Relaxed structures from a DFT study of an Al vacancy near the interface of Si3N4 on the polar faces of Al0.25Ga0.75N

They can include metastable forms and reference structures, such as a clean host or a free molecule. Learned potentials proposed many of the starting structures, and made any amorphous part.

A periodic cell (Al39Ga110H42N292Si100, charge +1, net moment 4 μB), relaxed in HSE06:
583
Lattice="11.0371 11.4701 0 -11.9201 11.4701 0 -0.3003 -0.2072 23.7841" pbc="T T T"
H -4.18 10.318 0.015
H 7.289 10.341 0.013
N 0.033 6.632 0.511
N -1.721 12.674 0.471
N 9.756 12.679 0.469
N -0.403 18.107 0.53
N -2.307 4.413 0.673
N -2.744 15.88 0.668
N -5.821 16.493 0.728
N 0.746 3.531 0.821
N 5.248 8.074 0.849
N 2.133 8.923 0.802
N -0.914 9.684 0.823
N -7.172 11.079 0.764
N 4.307 11.09 0.765
N -4.925 13.451 0.799
N 6.548 13.459 0.797
N -8.081 14.193 0.808
N 3.389 14.192 0.826
N 0.31 14.998 0.831
N 5.644 16.502 0.758
N 1.679 20.377 0.841
N -1.357 21.158 0.823
N -3.181 7.375 0.911
N -6.238 8.046 0.908
N -3.617 18.847 0.916
N -4.007 10.422 1.003
N 7.471 10.433 1
N -10.283 11.895 0.964
N 1.196 11.897 0.954
N 2.655 17.282 0.959
N 3.098 5.823 1.15
Ga -3.17 13.97 1.235
Ga 8.299 13.971 1.237
Ga 1.736 7.109 1.344
Ga -1.354 7.865 1.325
Al -2.228 10.975 1.315
Al 9.252 10.975 1.312
Ga -1.779 19.333 1.328
Al 0.398 1.68 1.351
Ga 2.561 4.044 1.448
Ga -0.536 4.875 1.382
Ga -3.653 5.577 1.435
Al 4.847 6.304 1.405
Al 0.838 10.203 1.411
Ga -5.381 11.744 1.416
Ga 6.096 11.755 1.418
Ga -8.551 12.363 1.427
Ga 2.922 12.376 1.429
Al -0.038 13.158 1.351
Ga -6.226 14.664 1.379
Ga 5.242 14.669 1.391
Ga -0.966 16.348 1.386
Ga -4.076 17.044 1.434
Al 4.318 17.743 1.449
Ga 1.343 18.526 1.37
Al 0.396 21.664 1.421
Ga -4.498 8.635 1.538
Ga 6.992 8.644 1.532
Ga -7.581 9.331 1.489
Ga 3.907 9.345 1.478
Ga 2.136 15.571 1.452
N 5.111 6.42 3.244
N -2.253 10.94 3.233
N 9.227 10.939 3.23
N -3.124 13.986 3.247
N 0.339 1.745 3.27
N 2.494 3.746 3.323
N -0.532 4.845 3.302
N 1.496 7.334 3.25
N -1.407 7.85 3.289
N 0.854 10.097 3.322
N -0.087 13.237 3.268
N 8.345 13.987 3.25
N -6.252 14.786 3.346
N -0.95 16.321 3.301
N -1.818 19.315 3.289
N 0.417 21.548 3.328
N -3.662 5.551 3.36
N -4.542 8.619 3.447
N 6.96 8.634 3.442
N -7.585 9.317 3.415
N 3.899 9.335 3.407
N -5.392 11.674 3.366
N 6.085 11.683 3.367
N -8.419 12.405 3.377
N 3.051 12.433 3.378
N 5.217 14.796 3.352
N 2.133 15.529 3.399
N -4.071 17.011 3.359
N 4.381 17.801 3.37
N 1.288 18.586 3.368
Ga -0.938 9.653 3.929
Ga -10.234 11.915 3.913
Ga 1.242 11.942 3.913
Ga -1.82 12.714 3.94
Ga 9.638 12.705 3.944
Ga -4.908 13.475 3.922
Ga 6.55 13.49 3.926
Ga -2.7 15.752 3.948
Al 2.596 17.303 3.916
Ga -1.375 21.118 3.929
Ga 0.72 3.505 3.996
Ga -2.303 4.285 3.951
Ga -0.106 6.592 4.01
Ga -3.174 7.346 3.978
Al -6.27 8.077 4.012
Al 5.226 8.128 4.016
Al 2.157 8.925 4.014
Ga -4.025 10.435 3.967
Ga 7.458 10.449 3.967
Ga -7.126 11.125 4.034
Ga 4.348 11.165 4.033
Ga -7.96 14.177 4.013
Ga 3.46 14.234 3.986
Ga 0.364 14.999 3.962
Al -5.797 16.496 3.975
Al 5.638 16.528 3.972
Ga -0.476 18.082 3.989
Ga -3.588 18.815 3.97
Al 1.694 20.324 3.995
N 2.555 17.314 5.844
N -1.389 1.226 5.894
N 0.759 3.54 5.931
N -2.23 4.302 5.9
N -0.046 6.561 5.943
N -3.153 7.361 5.912
N -6.29 8.128 5.891
N 5.19 8.133 5.888
N -9.317 8.853 5.896
N 2.162 8.862 5.899
N -0.945 9.652 5.88
N -4.057 10.455 5.919
N 7.42 10.459 5.919
N -10.228 11.933 5.889
N 1.251 11.937 5.887
N -1.823 12.698 5.891
N -4.933 13.429 5.897
N 6.543 13.43 5.898
N -8.018 14.21 5.938
N 3.452 14.222 5.927
N 0.333 15.017 5.916
N -2.666 15.768 5.898
N -5.811 16.508 5.854
N 5.663 16.513 5.857
N -0.476 18.03 5.939
N -3.589 18.831 5.907
N -1.388 21.122 5.88
N -7.109 11.124 5.984
N 4.366 11.129 5.983
N 2.988 5.837 6.152
Ga -2.723 2.498 6.517
Al -0.508 4.802 6.542
Ga -3.613 5.558 6.502
Ga -6.709 6.319 6.515
Ga 4.829 6.333 6.531
Al 1.666 7.144 6.519
Ga -1.387 7.884 6.54
Ga -4.511 8.646 6.508
Ga 6.983 8.65 6.506
Al -7.587 9.36 6.525
Al 3.896 9.369 6.535
Ga -10.65 10.143 6.548
Ga -2.272 10.92 6.544
Ga 9.208 10.914 6.547
Al -5.372 11.682 6.533
Al 6.105 11.686 6.533
Ga -3.157 13.968 6.514
Ga -6.245 14.725 6.548
Ga 5.224 14.73 6.534
Ga 2.126 15.524 6.522
Al -0.936 16.273 6.524
Ga -4.036 17.027 6.497
Al 1.278 18.564 6.489
Ga -1.808 19.344 6.532
Ga 0.373 1.721 6.567
Ga 2.552 3.984 6.552
Ga 0.82 10.164 6.554
Ga -8.467 12.416 6.571
Ga 3.01 12.439 6.565
Ga -0.059 13.214 6.558
N -0.491 4.79 8.429
N -3.654 5.553 8.434
N 1.713 7.104 8.398
N -4.536 8.626 8.449
N 6.943 8.626 8.447
N -7.558 9.327 8.413
N 3.921 9.328 8.418
N -5.385 11.686 8.435
N 6.093 11.686 8.435
N -0.93 16.26 8.418
N -4.094 17.021 8.43
N 1.282 18.564 8.379
N 0.412 1.697 8.531
N -2.724 2.501 8.456
N 2.605 3.992 8.503
N -6.654 6.314 8.473
N 4.835 6.317 8.488
N -1.378 7.911 8.477
N -10.636 10.189 8.519
N 0.843 10.192 8.521
N -2.269 10.914 8.494
N 9.208 10.913 8.496
N -8.498 12.466 8.528
N 2.98 12.47 8.524
N -0.027 13.171 8.525
N -3.165 13.971 8.453
N -6.29 14.753 8.497
N 5.188 14.753 8.49
N 2.168 15.477 8.48
N -1.818 19.38 8.472
Ga -2.288 4.308 9.037
Ga -0.053 6.601 9.042
Ga -3.172 7.359 9.022
Al -6.259 8.087 9.031
Al 5.224 8.094 9.041
Ga -2.72 15.779 9.03
Ga -0.482 18.072 9.026
Ga -3.608 18.828 9.018
Ga -1.397 1.232 9.115
Ga 0.832 3.508 9.149
Al -5.376 5.032 9.054
Ga 3.02 5.812 9.092
Ga -9.327 8.855 9.11
Ga 2.153 8.867 9.124
Ga -4.054 10.408 9.088
Ga 7.425 10.409 9.089
Ga -7.168 11.128 9.069
Ga 4.31 11.137 9.069
Ga -1.834 12.705 9.11
Ga -4.938 13.465 9.098
Ga 6.536 13.469 9.095
Al -8.02 14.217 9.118
Al 3.454 14.229 9.104
Ga 0.401 14.986 9.132
Al -5.808 16.499 9.063
Ga 2.577 17.284 9.091
Ga -0.923 9.695 9.197
Al -10.205 11.919 9.173
Al 1.274 11.927 9.17
Ga -1.363 21.161 9.193
N -5.353 4.998 10.946
N -3.138 7.378 10.927
N -6.269 8.082 10.917
N 5.209 8.085 10.923
N -0.462 18.11 10.948
N -3.581 18.849 10.924
N -2.286 4.311 10.957
N 2.963 5.839 11.037
N -0.022 6.639 10.958
N -4.049 10.409 11.049
N 7.428 10.409 11.05
N -7.214 11.044 11.007
N 4.264 11.046 11.006
N -8.017 14.23 11.011
N 3.459 14.233 11.002
N -2.726 15.782 10.952
N -5.792 16.467 10.951
N 2.521 17.31 11.036
N -1.414 1.293 11.055
N 0.816 3.493 11.137
N -9.303 8.804 11.076
N 2.177 8.806 11.083
N -10.236 11.919 11.092
N 1.243 11.92 11.089
N -1.854 12.764 11.051
N -4.883 13.448 11.064
N 6.594 13.449 11.063
N 0.377 14.965 11.127
N -0.924 9.753 11.212
N -1.366 21.222 11.21
Ga -0.515 4.862 11.537
Ga -0.953 16.334 11.527
Al -2.695 2.577 11.582
Ga -3.622 5.617 11.587
Ga -6.699 6.269 11.559
Ga 4.781 6.269 11.562
Ga -1.385 7.899 11.61
Ga -4.499 8.593 11.568
Ga 6.983 8.594 11.569
Al -7.555 9.261 11.603
Al 3.926 9.265 11.61
Ga -5.456 11.635 11.595
Ga 6.022 11.637 11.596
Al -0.09 13.178 11.647
Al -3.134 14.048 11.579
Ga -6.25 14.695 11.638
Ga 5.225 14.697 11.632
Ga -4.059 17.088 11.586
Ga -1.824 19.367 11.604
Al 0.35 1.702 11.654
Al 1.667 7.07 11.681
Ga -8.447 12.43 11.712
Ga 3.031 12.436 11.707
Al 1.225 18.54 11.675
Ga 2.603 4.054 11.787
Ga -2.35 11.027 11.759
Ga 9.128 11.024 11.76
Ga 2.161 15.527 11.783
Ga -10.539 10.113 11.869
Ga 0.94 10.118 11.872
H 0.231 1.5 13.231
H -0.207 12.973 13.225
H -8.221 12.584 13.293
H 3.258 12.587 13.288
N -2.537 2.944 13.387
N -5.823 11.495 13.427
N 5.653 11.495 13.428
N -2.978 14.414 13.384
N -0.685 5.197 13.459
N -3.404 5.765 13.499
N -6.47 6.1 13.454
N 5.007 6.101 13.457
N -1.494 7.81 13.499
N -4.504 8.273 13.453
N 6.975 8.273 13.453
N -1.125 16.667 13.453
N -3.845 17.235 13.498
N 0.945 18.625 13.546
N -1.935 19.28 13.495
N 1.387 7.155 13.55
N -7.426 8.685 13.554
N 4.053 8.686 13.557
N 2.948 4.278 13.661
N -6.348 14.607 13.736
N 5.129 14.607 13.733
N 2.507 15.748 13.658
N -9.909 9.83 13.813
N 1.57 9.831 13.815
N -2.899 11.474 13.807
N 8.578 11.473 13.809
H -0.021 4.532 13.884
Si -2.329 4.563 13.935
H -7.22 9.617 13.946
H 6.1 14.862 13.946
Si -2.768 16.034 13.931
H -0.461 16.003 13.876
Si -3.089 7.407 14.01
Si -5.995 7.61 14.042
Si 5.484 7.611 14.044
H 4.259 9.618 13.951
H -5.379 14.863 13.951
Si -3.529 18.877 14.009
Si -0.22 6.838 14.117
Si -0.661 18.308 14.114
Si -7.372 16.121 14.218
Si 4.107 16.121 14.216
H 0.45 2.649 14.31
Si 2.378 8.346 14.316
H 0.011 14.118 14.305
Si 1.936 19.815 14.313
H -2.16 10.982 14.36
H 9.317 10.981 14.361
Si -4.522 11.193 14.489
Si 6.955 11.194 14.49
Si -6.306 12.823 14.459
Si 5.171 12.824 14.459
Si -3.076 13.196 14.569
Si 8.401 13.195 14.57
N 0.554 3.39 15.012
N 0.114 14.86 15.007
Si 2.173 3.906 15.127
Si -10.581 10.605 15.108
Si 0.898 10.606 15.111
Si 1.732 15.377 15.124
N -4.654 12.859 15.153
N 6.823 12.859 15.153
N -10.391 12.277 15.377
N 1.086 12.277 15.379
N -0.805 10.654 15.531
N -1.246 22.125 15.53
N -2.275 4.316 15.601
N -2.715 15.786 15.597
N -3.019 7.853 15.715
N -8.551 14.216 15.708
N 2.928 14.217 15.707
N -3.461 19.325 15.714
N -1.377 1.839 15.768
N -5.795 7.655 15.752
N 5.685 7.656 15.754
N -4.893 10.179 15.786
N 6.585 10.181 15.789
N -7.259 11.947 15.77
N 4.219 11.948 15.771
N -1.818 13.31 15.767
N -0.39 6.789 15.868
N -7.221 16.309 15.949
N 4.257 16.31 15.947
N -0.832 18.26 15.865
Si -0.862 3.46 16.029
N -8.675 8.049 16.004
N 2.804 8.049 16.007
Si -1.301 14.93 16.024
Si -0.094 0.811 16.134
Si -0.536 12.281 16.135
Si -8.895 12.654 16.141
Si 2.583 12.656 16.143
H -2.439 5.106 16.209
H -2.878 16.576 16.205
N 1.943 5.255 16.254
Si -4.449 8.59 16.288
Si 7.031 8.592 16.29
N 1.501 16.726 16.251
Si -1.677 7.583 16.748
Si -7.11 7.933 16.744
Si 4.369 7.935 16.746
N -10.197 10.025 16.746
N 1.281 10.024 16.748
Si -2.117 19.054 16.746
Si -6.211 10.868 16.774
Si 5.267 10.871 16.776
Si -7.388 14.818 16.842
Si 4.09 14.82 16.842
H -5.508 13.53 16.922
H 5.971 13.532 16.926
Si 0.488 5.753 17.005
Si 0.046 17.223 17.003
Si 3.436 5.399 17.055
Si -0.369 10.201 17.149
Si 2.993 16.87 17.053
Si -0.809 21.672 17.148
Si -8.972 9.164 17.443
Si 2.507 9.166 17.444
N -7.24 9.579 17.375
N 4.239 9.581 17.377
N -0.412 4.218 17.471
N -0.852 15.687 17.465
N -6.233 13.833 17.578
N 5.245 13.836 17.58
H -4.668 6.051 17.694
H -5.113 17.529 17.694
N -1.181 8.916 17.789
N -9.331 12.83 17.786
N 2.146 12.833 17.787
N -1.623 20.388 17.786
N -0.145 0.317 17.858
N -2.077 6.433 17.944
N -0.587 11.785 17.859
N -2.52 17.905 17.941
N 3.606 18.178 17.95
N 4.048 6.708 17.951
N -4.4 8.772 18.003
N 7.078 8.773 18.005
N -5.075 11.593 18.027
N 6.399 11.596 18.032
N 3.495 4.011 18.062
N 3.052 15.483 18.06
H -9.895 12.096 18.185
H 1.582 12.099 18.186
N 0.603 6.748 18.44
N 0.16 18.219 18.438
H -3.162 13.614 18.496
H 8.302 13.621 18.527
Si -3.549 5.996 18.649
Si -3.991 17.469 18.646
Si -4.111 10.363 18.727
Si 7.364 10.366 18.728
Si -9.25 14.204 18.791
Si 2.229 14.208 18.793
Si -1.415 3.895 18.909
Si -1.857 15.364 18.901
N -1.828 2.214 18.979
Si -6.013 12.75 19.002
Si 5.46 12.757 19.008
N -2.27 13.683 18.977
N -3.121 4.435 19.204
Si -0.911 6.518 19.227
N -9.371 8.848 19.181
N 2.109 8.85 19.183
N -3.565 15.902 19.187
Si -1.354 17.988 19.225
Si -1.117 0.687 19.27
Si -1.557 12.158 19.273
N -2.503 10.675 19.353
N 8.974 10.676 19.351
Si -1.371 9.302 19.487
Si -1.815 20.771 19.484
Si -4.981 8.129 19.563
Si 6.5 8.129 19.566
Si 4.274 6.286 19.666
Si 3.827 17.754 19.668
N 1.298 3.036 19.821
Si 1.604 7.271 19.781
N -6.94 11.408 19.803
N 4.537 11.411 19.811
N 0.858 14.506 19.824
Si 1.159 18.739 19.783
N -0.543 4.985 19.938
N -0.991 16.453 19.931
N -8.115 13.769 19.98
N 3.372 13.771 19.975
N -6.494 16.381 20.023
N 4.981 16.383 20.027
N 2.564 5.867 20.128
N -3.984 6.866 20.098
N -6.587 7.931 20.116
N 4.893 7.93 20.12
N 2.119 17.336 20.124
N -4.424 18.334 20.099
N -1.583 7.778 20.171
N -4.84 9.757 20.166
N 6.637 9.758 20.169
N -5.529 13.956 20.217
N 5.953 13.96 20.224
N -2.025 19.249 20.168
Si -4.377 4.06 20.292
Si -4.813 15.522 20.278
N -0.026 9.892 20.44
Si -9.763 10.065 20.418
Si 1.718 10.069 20.421
N -9.783 11.791 20.355
N 1.696 11.794 20.357
N -0.47 21.363 20.435
Si 1.133 4.665 20.46
Si 0.683 16.134 20.464
Si -6.696 9.743 20.645
Si 4.783 9.746 20.648
Si -8.149 12.203 20.644
Si 3.328 12.211 20.648
Si -7.029 14.843 20.595
Si 4.45 14.844 20.608
Si 1.127 1.601 20.897
Si 0.686 13.075 20.901
N -0.491 0.939 20.996
H -0.384 10.705 20.953
N -0.931 12.408 20.995
H -0.827 22.174 20.952
Si -2.793 7.379 21.313
H 0.153 8.229 21.346
Si -3.23 18.847 21.316
H -0.294 19.696 21.345
N 0.696 7.366 21.397
N 0.253 18.837 21.397
N -8.339 9.893 21.513
N 3.139 9.892 21.519
Si -4.217 10.093 21.763
Si 7.262 10.092 21.764
N -4.137 4.326 22.032
N -3.545 11.747 22.018
N 7.932 11.748 22.017
N -4.564 15.787 22.016
N 0.788 4.836 22.185
N -1.941 6.029 22.204
N -3.282 8.743 22.177
N 8.196 8.742 22.177
N -5.947 10.15 22.25
N 0.331 16.303 22.18
N -2.377 17.502 22.21
N 5.531 10.152 22.254
H -4.351 12.297 22.33
H 7.124 12.302 22.318
N -7.85 12.411 22.322
N 3.625 12.418 22.327
N -7.418 15.124 22.254
N 4.061 15.121 22.263
Si -1.669 1.256 22.367
N 1.665 2.299 22.388
N -1.373 3.039 22.376
H -6.018 6.147 22.39
H 5.468 6.138 22.379
Si -2.108 12.726 22.369
N 1.224 13.77 22.392
N -1.81 14.505 22.378
Si -0.181 6.239 22.469
Si -0.61 17.713 22.487
Si -2.529 4.408 22.681
Si -2.957 15.875 22.678
Si -7.426 10.827 22.796
Si 4.052 10.838 22.797
Si -6.141 16.214 22.758
Si 5.315 16.226 22.786
Si 0.361 3.35 22.878
Si -8.497 13.881 22.871
Si 2.977 13.889 22.888
Si -0.073 14.823 22.89
H 4.997 7.981 23.62
H 1.91 8.737 23.567
H -1.266 9.459 23.585
H 1.446 20.156 23.605
H -1.703 20.931 23.585
H -3.538 7.335 23.686
H -6.508 7.888 23.673
H -3.967 18.803 23.69
